First-principles data

[r2SCAN-D4//ωB97X-D3(BJ)] gas-phase dissociation TaCl3(OiPr)2 → TaCl2(OiPr)2 + Cl (remark: not checked against measurements): BDE(0 K) = 4.32 eV
[r2SCAN-D4//ωB97X-D3(BJ)] the gas-phase dissociation MoCl5(OSiMe3) → MoCl4(OSiMe3) + Cl (remark: not checked against measurements): BDE(0 K) = 1.75 eV
[ωB97M-V//ωB97X-D3(BJ)] the gas-phase dissociation Ni(allyl)(hfac) → Ni(allyl) + hfac, hfac: hexafluoroacetylacetonato (remark: not checked against measurements): BDE(0 K) = 4.83 eV
[r2SCAN-D4//ωB97X-D3(BJ)] gas-phase dissociation AlMe2(hmds) → AlMe(hmds) + CH3, hmds: bis(trimethylsilyl)amido (remark: not checked against measurements): BDE(0 K) = 3.31 eV
[r2SCAN-D4//ωB97X-D3(BJ)] gas-phase dissociation Ti(tBu)(OMe)3 → Ti(tBu)(OMe)2 + OCH3 (remark: not checked against measurements): BDE(0 K) = 4.47 eV
[CCSD(T)//ωB97X-D3(BJ)] gas-phase dissociation Si(OH)(OMe)3 → Si(OMe)3 + OH (remark: not checked against measurements): BDE(0 K) = 5.94 eV
[PBE0-D3(BJ)//ωB97X-D3(BJ)] gas-phase dissociation PMe2(NiPr2) → PMe2 + NiPr2 (remark: not checked against measurements): BDE(0 K) = 2.77 eV
[PBE0-D3(BJ)//ωB97X-D3(BJ)] gas-phase dissociation BMe3(PMe3) → BMe2(PMe3) + CH3 (remark: not checked against measurements): BDE(0 K) = 3.47 eV
[CCSD(T)//ωB97X-D3(BJ)] ZrF4 + NH3 dissociation channel of the isolated ZrF4(NH3) molecule (remark: not checked against measurements): BDE(0 K) = 0.97 eV
[PBE0-D3(BJ)//ωB97X-D3(BJ)] the gas-phase dissociation NiH(dmamp) → NiH + dmamp, dmamp: 1-dimethylamino-2-methyl-2-propoxo (remark: not checked against measurements): BDE(0 K) = 3.53 eV
[B2GP-PLYP-D3(BJ)//ωB97X-D3(BJ)] gas-phase dissociation Mn(OH)(hfac) → Mn(OH) + hfac, hfac: hexafluoroacetylacetonato (remark: not checked against measurements): BDE(0 K) = 4.89 eV
[r2SCAN-D4//ωB97X-D3(BJ)] Sc(OAc)2 + OAc dissociation channel of the isolated Sc(OAc)3 molecule (remark: not checked against measurements): BDE(0 K) = 5.46 eV
[B2GP-PLYP-D3(BJ)//ωB97X-D3(BJ)] the gas-phase dissociation VCl3(NEt2) → VCl2(NEt2) + Cl (remark: not checked against measurements; spin-contaminated; a structure keeps a stray imaginary mode): BDE(0 K) = 2.75 eV
[CCSD(T)//ωB97X-D3(BJ)] gas-phase bond fission of NbF4Cl yielding NbF4 + Cl (remark: not checked against measurements): BDE(0 K) = 3.61 eV
[r2SCAN-D4//ωB97X-D3(BJ)] the gas-phase dissociation Ni(OH)(dmap) → Ni(OH) + dmap, dmap: 1-dimethylamino-2-propoxo (remark: not checked against measurements): BDE(0 K) = 4.46 eV
[r2SCAN-D4//ωB97X-D3(BJ)] MoF5 + NiPr2 dissociation channel of the isolated MoF5(NiPr2) molecule (remark: not checked against measurements): BDE(0 K) = 2.18 eV